DFT results

ScBeZn(10-12) slab (P-6m2); r2SCAN; surface energy: 1.55 J/m²
ZrTi2Nb4In (P4mm); r²SCAN+rVV10; bulk modulus: 128 GPa